Calculated properties

compound & system & theory & remark & result \\
\hline
the reaction AlCl4* → AlCl3* + Cl* on Al-terminated Al3Ti(110) & - & harmonic transition-state theory on rev-vdW-DF2 & this method missed its lab check on barriers & lg(k_fwd/s⁻¹) at 200 °C 12.2; lg(k_fwd/s⁻¹) at 300 °C 12.2; lg(k_fwd/s⁻¹) at 400 °C 12.2; log10 of the reverse rate constant in s⁻¹ at 300 °C, per site at unit coverages 8.9 \\
aqueous-phase reaction between CH3C(O)OOH and GeHF(SiH3)2 forming CH3COOH and GeHF(SiH3)(OSiH3) & solutes in molecular (undissociated) form, 1 M in pure water, implicit solvation only & ωB97M-V/SMD//B3LYP-D4 & checked against only a few measurements & Gibbs free energy change for the reaction at 25 °C -447.4 kJ mol⁻¹; electronic reaction energy -454.5 kJ mol⁻¹ \\